Computed values

Task: estimate the HSE06 on r2SCAN geometries result for a Ga atom (bonded to 5 O; 3.78 Å from the defect) at an O vacancy (charge 0; the missing O was bonded to 1 In and 2 Ga; nearest metals In at 1.4 Å, Ga at 1.5 Å, Ga at 2.5 Å, In at 3.4 Å and Ga at 3.6 Å) in amorphous indium-gallium oxide (1:5 In:Ga) (remark: such values missed their lab check; a learned potential made the glass; the sign means little, as η is near 1).
Answer: quadrupole coupling C_Q of ⁷¹Ga -5.9 MHz

Task: estimate the r2SCAN with semicore states result for an In atom (bonded to 6 O at 2.05 to 2.48 Å) in amorphous In-Zn oxide (In:Zn = 2:1) (defect-free, quenched sample 3) (remark: such values missed their lab check, which had only other elements; a learned potential made the glass).
Answer: quadrupole coupling C_Q of ¹¹⁵In -302 MHz

Task: estimate the r2SCAN-D4//ωB97X-D3(BJ) result for the TeH⁻-forming DEA pathway of gaseous TeH(hmds), e⁻ + TeH(hmds) → TeH⁻ + hmds (hmds: bis(trimethylsilyl)amido) (remark: not checked against measurements).
Answer: thermochemical threshold energy at 0 K 0.07 eV

Q: What does rev-vdW-DF2 give for a 3-layer stack of WSi2N4 in AbBcBbA BcCaCcB CaAbAaC stacking (sites lettered from the bottom, anions in capitals) (remark: not checked against measurements; this method probably binds layers somewhat too strongly)?
A: The interlayer binding energy (per interface) is 23.54 meV/Å².

Task: estimate the DFT-HSE06 result for the Ge-La pair (Ge_Al–La_Al) in α-Al2O3 (R-3c, No. 167) (charge +2, spin 1/2, about C1 symmetry, nucleus: Al with 6 O at 1.78 to 2.03 Å, 1.99 Å from the atom with the most spin) (remark: the isotropic part lacks core polarization).
Answer: isotropic ²⁷Al hyperfine coupling a -13.0 MHz and axial ²⁷Al hyperfine coupling b (A∥ = a + 2b) 0.65 MHz

Q: What does PBEsol on HSE06 geometries give for Cd incorporated on the Ge sublattice (Cd_Ge) in rutile GeO2 (P42/mnm, No. 136) (charge 0, spin 1, about D2h symmetry, nucleus: Cd with 6 O at 2.04 to 2.06 Å, part of the defect and with the most spin) (remark: not a gapped ground state in this method)?
A: The net spin on the atom (in its Voronoi cell) is 0.291 electrons.

Q: What does r2SCAN ΔSCF on r2SCAN+rVV10 geometries give for a surface Ga atom (bonded to 3 N, and to O of the adsorbate; 0.1 Å below the adsorbate-free surface's top heavy atom) beside intact adsorbed H2O2 on pristine GaN (10-10) facet (surface coverage 1.01 nm⁻²) (remark: its lab check passed, but had no case like this; at best metastable, as a reacted form is lower)?
A: The core-level Ga 2p3/2 binding-energy shift (relative to the substrate's own line) is 0.47 eV, the initial-state part of the Ga 2p3/2 shift (relative to the substrate's own line) is 0.26 eV and the final-state (screening) part of the Ga 2p3/2 shift (relative to the substrate's own line) is 0.21 eV.

Task: estimate the HSE06 on r2SCAN geometries result for substitutional Au on the Ge site at a perfect screw dislocation in Ge (Fd-3m, No. 227) (Burgers vector 1/2⟨110⟩, line along ⟨110⟩, core structure: glide set, reconstructed with a double period, one defect per 16.1 Å of line) (remark: the same calculation in r2SCAN missed its lab check in Si; an electronic state is unsure).
Answer: binding energy to the dislocation (positive if they attract, charge -1) 1.53 eV and binding energy to the dislocation (positive if they attract, charge 0) 1.51 eV

Task: estimate the PBE0-D3(BJ)//ωB97X-D3(BJ) result for the vapor-phase conversion of IrH2F4 and BH3 into IrH3F3 and BH2F by exchange of ligands (remark: not checked against measurements; a species has a lower, rearranged form; strong spin-orbit coupling is left out; a species is a high-lying quartet, not what would really form).
Answer: reaction enthalpy at 298 K -88.5 kJ/mol

Q: What does DD-r2SCAN give for La on Zr's site next to a vacancy of O in HfZrO4 (Pc) (on the O site with 1 Hf + 2 Zr neighbours at a mean 2.11 Å, net spin 1 μB at charge +2 and 0 μB at charge +1) (remark: from an extrapolated curve; such values missed their lab check)?
A: The relaxation energy (charge +2, from the geometry of charge +1) is 1.14 eV and the Huang Rhys factor (charge +2, from the geometry of charge +1) is 33.

Task: estimate the r2SCAN ΔSCF on r2SCAN+rVV10 geometries result for a surface Si atom (bonded to O and 2 N, and to O of the adsorbate; 1.5 Å below the adsorbate-free surface's top heavy atom) beside reacted O2 (split into O (on N) and O (on Si)) on amorphous Si2N2O terminated with 1.7 NH2, 3.4 OH and 3.4 NH per nm² (surface coverage 0.85 nm⁻²) (remark: its lab check passed, but had no case like this; one small patch, and a learned potential made the glass; the surface is metastable, as it has a lower form; other products may be lower).
Answer: core-level Si 2p3/2 binding energy (from the vacuum level of the adsorbate-free surface, calibrated to one measured line) 106.38 eV, core-level Si 2p3/2 binding-energy shift (relative to the substrate's own line) -0.28 eV, initial-state part of the Si 2p3/2 shift (relative to the substrate's own line) -0.46 eV and final-state (screening) part of the Si 2p3/2 shift (relative to the substrate's own line) 0.18 eV

Task: estimate the ωB97X-D3(BJ) result for the TS of the protolysis Hf(CH3O)I3(g) + CH3OH(g) → Hf(CH3O)2I2(g) + HI(g) (singlet pathway).
Answer: Hf-I distance (breaking bond) 3.20 Å, Hf-I Mayer bond order (breaking bond) 0.29, H-O distance (breaking bond) 1.55 Å, H-O Mayer bond order (breaking bond) 0.14, Hf-O distance (forming bond) 1.99 Å and Hf-O Mayer bond order (forming bond) 0.85

Q: What does DFT-r2SCAN give for C on B's site next to Mg on B's site in BN (F-43m) (charge -2, atom: Mg with 4 N at 1.81 to 1.85 Å, part of the defect)?
A: The Bader charge of Mg (ground state) is 1.55 e.

Task: estimate the rev-vdW-DF2 result for the reaction RuCp(CO)2* → Ru(CO)2* + (Cp)* on Ru(10-11) (remark: this method missed its lab check; a much lower path may exist; DFT didn't follow the whole path).
Answer: activation barrier from the adsorbed reactant 1.48 eV

Q: What does r2SCAN+rVV10 give for (0001)-oriented wurtzite Al0.67Sc0.33N between shorted (111)-oriented platinum electrodes (8 cation planes thick, ordered alloy with zigzag chains of the rarer cation, fcc Pt strained to fit the film, abrupt single-domain model, with W in place of the metal of the electrode's first plane at its top interface, at the bottom electrode) (remark: this method missed its lab check; an electrode reconstructed; includes any change in the interface's bonding)?
A: The change in the electron barrier on polarization switching (pointing away from the electrode minus toward it) is -0.46 eV and the effective screening length is -0.018 Å.

Task: estimate the HSE06 on r2SCAN geometries result for an In atom (neighbours O at 2.03, 2.09, 2.14, 2.24 and 2.46 Å; nearest metal Ga at 3.19 Å; 2.17 Å from the defect) at an O vacancy with one H 2.3 Å away (charge 0; as H on metal; the missing O was bonded to 1 In and 2 Ga; the metals nearest to the vacant site are Ga at 1.7 Å, Ga at 2.0 Å, In at 2.2 Å, Zn at 3.1 Å and Ga at 3.2 Å) in a-In–Ga–Zn–O with cation ratio In:Ga:Zn = 1:4:1 (remark: not checked against measurements; a learned potential made the glass; this method's Ga and In couplings were 30 to 70% too small in two measured radicals; the isotropic part lacks core polarization; this form is never the stable one in HSE06).
Answer: isotropic ¹¹⁵In hyperfine coupling 210 MHz, principal ¹¹⁵In hyperfine value (smallest in size) 201 MHz, principal ¹¹⁵In hyperfine value (middle in size) 202 MHz and principal ¹¹⁵In hyperfine value (largest in size) 227 MHz

Task: estimate the r2SCAN+rVV10 result for a gain peak (mostly the C-H stretch of CH3 bonded to N; the lower in wavenumber of 2 such) in the infrared difference spectrum (after less before, reacting groups only, field normal to the surface, 20 cm-1 line width) of the step SiMe3(NMe2) → SiMe3* + NMe2* on clean monoclinic ZrO2(-111) surface (cell area 1.3 nm²) (remark: such values missed their lab check in r2SCAN+rVV10; the product may have lower forms).
Answer: harmonic wavenumber 2765 cm-1

Q: What does r2SCAN+rVV10//rev-vdW-DF2 give for the reaction BBr2* → BBr* + Br* on W(110) (remark: the same calculation in rev-vdW-DF2 missed its lab check)?
A: The activation barrier from the adsorbed reactant is 0.00 eV.

Task: estimate the r2SCAN+rVV10 result for the reaction TiCl3* → TiCl2* + Cl* (further dissociation; following TiCl4 → TiCl3* + Cl*; the grafted Ti is bonded to three Al of the surface) on adsorbate-free Al(111) (1.10 nm² surface cell).
Answer: zero-point correction to the activation barrier (from the start of the path) -0.01 eV and zero-point correction to the reaction energy 0.00 eV

Q: What does RPBE-D3//r2SCAN+rVV10 give for SiH3(NMe2) adsorbed on amorphous Si3N4 with 4.3 F and 4.3 NH per nm² (adsorbed without dissociation, 0.86/nm²) (remark: not checked against measurements; one small patch, and a learned potential made the glass; the surface is metastable, as it has a lower form)?
A: The adsorption energy (negative if bound) is -0.66 eV.

Task: estimate the DFT-HSE06 result for interstitial H near the interface of Al2SiO5 on GaN(0001) (2.8 Å into the amorphous Al2SiO5 from interface 2, the N face, (000-1), of GaN against Al2SiO5, bonded to 1 O at charge +1, bonded to 1 Al at charge -1, Fermi level at the VBM of GaN, against H2 molecules) (remark: one site in one model; its depth differs with its charge; not checked against measurements).
Answer: formation energy (charge -1) 3.17 eV

Task: estimate the rev-vdW-DF2 result for the splitting of surface-bound N2H4 into 2 surface-bound NH2 fragments on molybdenum(110) with a pre-existing chlorine coverage of 5.3 atoms per nm² (surface cell area 1.12 nm²) (remark: the layer rearranges into a higher form than its reference, and a lower one may exist).
Answer: N-N distance in the transition state (breaking bond) 1.80 Å, magnitude of the transition state's imaginary frequency (rigid slab) 545 cm-1, net Bader charge on the adsorbate in the transition state -0.16 e and zero-point correction to the forward barrier -0.11 eV

Task: estimate the r2SCAN+rVV10 result for a neutral C atom on Si's site in clean Si(001)-2×1, strained by +3.0% in its plane (2.51 nm² supercell) (remark: this method missed its lab check; a bare dimer is flat rather than buckled in some state; on this stretched face a flat dimer may be lower).
Answer: segregation energy from the ninth atomic layer to the sixth atomic layer (negative if favourable) -0.05 eV

Q: What does transition-state theory on RPBE with PBEsol's prefactor give for a Mn adatom on Rh(111) (remark: the same calculation in r2SCAN+rVV10 missed its lab check on barriers; only a scale, as the barrier is under 3 kT)?
A: The rate per path of hopping in the easiest direction (250 °C) is 1.8e+11 s⁻¹ and the rate per path of hopping in the easiest direction (400 °C) is 3.1e+11 s⁻¹.

Q: What does DD-RSH-CAM give for W incorporated on the Hf sublattice (W_Hf) in monoclinic HfO2?
A: The distance from the W atom to its nearest neighbour, O (charge -3) is 2.03 Å, the displacement of the W atom from the lattice site (charge -3) is 0.65 Å, the distance from the W atom to its nearest neighbour, O (charge -4) is 2.08 Å and the displacement of the W atom from the lattice site (charge -4) is 0.66 Å.

Q: What does r2SCAN+rVV10 give for the ligand transfer F* + CH3COCl → Cl* + CH3COF, which hands Cl to a top Ga atom (originally bonded to 3 F and 2 O) on fluorine-passivated β-Ga2O3(010) with 11.6 fluorine atoms per nm² (1.37 nm² surface cell) (remark: the ligand ends on another atom; the surface is metastable, as it has a lower form)?
A: The zero-point correction to the reaction energy (from the separated reactants to the separated products) is 0.02 eV.

Q: What does rev-vdW-DF2 give for an ordered monolayer of the thiol C12H26S (R-SH → RS* + ½ H2, R = dodecyl) on bare TiC(100) (3.57 molecules per nm², 1 per cell)?
A: The number of gauche bonds in the tails is 0 per cell, the mean number of bonds to the surface is 3 per molecule, the bond length from the molecule's S to the surface's C is 1.81 Å and the mean bond length from the molecule's S to the surface's Ti is 2.53 Å.

Task: estimate the rev-vdW-DF2 result for the band of the antisymmetric Mo-Cl stretch of Cl bonded to Cu and Mo (one mode per cell) at the reacting site after the step MoO2Cl2 → MoOCl2* + O* on adsorbate-free Cu(111) (cell area 0.9 nm²) (remark: not checked against measurements; the product may have lower forms).
Answer: infrared intensity (per cell, field normal to the surface) 0.0 km/mol

Task: estimate the RPBE on r2SCAN geometries result for Zr on Ta's site in amorphous Ta40W35Si25 (mean over sites) (remark: not checked against measurements; a learned potential made the glass; only 2 sites gave a value).
Answer: substitution energy (against bulk Zr and bulk Ta) -0.01 eV

Task: estimate the RPBE//rev-vdW-DF2 result for the reaction Al(N(CH3)2)3* → Al(N(CH3)2)2* + N(CH3)2* on Al-terminated RuAl(100) precovered with 1.9 chd per nm² (1.61 nm² cell, chd: 1,3-cyclohexadiene) (remark: the layer rearranges into a higher form than its reference, and a lower one may exist).
Answer: energy of the transition state relative to the gas-phase reactant 1.81 eV and energy of the transition state less that on the clean surface, both relative to the gas 2.32 eV

Q: What does RPBE give for AlTi (P4/mmm, No. 123) (L1_0, shear on (110) along [1-10] with the remaining stress components relaxed to zero) (remark: the same calculation in r2SCAN missed its lab check)?
A: The ideal shear strength (first peak of the true stress) is 6.70 GPa.

Task: estimate the LAK on r2SCAN geometries result for ZnTe (F-43m) with Br on 1.56% of the Te sites (2.8×10²⁰ cm⁻³) (periodic array of neutral dopants, at the undoped r2SCAN+rVV10 lattice, no spin-orbit coupling) (remark: the same calculation in HSE06 missed its lab check; the sampled k-points may miss some valleys).
Answer: rise of the absorption edge (undoped host with as many electrons in jellium) 0.432 eV, optical effective mass (undoped host with as many electrons in jellium) 0.234 m_e and unscreened plasma energy (undoped host with as many electrons in jellium) 1.28 eV